| Crystal | Symmetry | observed | Method | Remark | Result |
|---|---|---|---|---|---|
| K3Ag3As2 | R-3m | - | HSE06 with spin–orbit coupling | - | undoped Seebeck coefficient with scattering by density of states (900 K) -807 μV/K |
| AgCuGeSe3 | #9 | - | DFT-r2SCAN | without LO-TO splitting | highest zone-center phonon 280 cm-1 |
| wakefieldite (yttrium vanadate) | - | - | DFT-r2SCAN | - | Frohlich mass (hole) 5.4 m_e; Frohlich mass (electron) 1.2 m_e |
| CaAl2SiO6 | #5 | CaAl2SiO6 (clinopyroxene, C2/c): refractive index = 1.735 (at 589 nm, greatest principal value) | DFT-r2SCAN | - | electronic permittivity 2.98; ionic permittivity 5.89; refractive index 1.73; birefringence 0.034; reflectance below the gap 0.071; electronic polarisability 9.99 Å³ per formula unit |